Computed values

The (0 0 1) surface plane of perovskite LaRhO3 (t_film = 10.9 Å) was studied in PBEsol, where its E_vac − E_CBM equals 4.23 eV.